First-principles data

crystal & symmetry & system & theory & remark & result \\
\hline
B$_{6}$P & R$\bar{3}$m, #166 & neutral vacancy on the B sublattice (VB) (next to 6 B), 28-atom cell, P-rich & RPBE & doubtful: it includes the strain energy of another functional's geometry & formation energy E$_{f}$ 4.5 eV \\
Ga$_{2}$SeS & R3m, #160 & nanosheet, 2 layers & PBE+rVV10L & doubtful & CBM depth below vacuum 4.3 eV \\
CdI2-type MgBr$_{2}$ & P$\bar{3}$m1, #164 & neutral vacancy on the Mg sublattice (VMg), under -0.5% of biaxial strain in the (0001) plane, 27-atom cell, Br-rich & MACE-MPA-0+D3(BJ) (machine-learned potential) & - & formation energy E$_{f}$ 0.2 eV \\
silver subfluoride (Ag$_{2}$F) & P$\bar{3}$m1, #164 & Bi atom occupying an Ag lattice site (BiAg), 1 in 18 & r2SCAN meta-GGA & - & density of states within about 0.4 eV of the Fermi energy 0.148 states/eV per atom \\
InGa3N4 & P-43m & - & DFT (PBEsol) & - & volume per atom 12 Å³ per atom \\
CoAl & - & thin film exposing the (110) face, about 8 Å thick, with Pt for the outermost Al & DFT (PBEsol) & - & calculated band gap 0.0 eV \\
ReSSe & P$\bar{1}$, #2 & nanosheet, 1 layer & PBE+D3(BJ) & - & cleavage energy E$_{cl}$ 0.5 J/m^2 \\
Fe$_{2}$Ni & P$\bar{3}$m1, #164 & (10$\bar{1}$0) facet, 10.1 Å film & PET-OMat-S (machine-learned potential) & - & surface energy γ 2.2 J/m^2 \\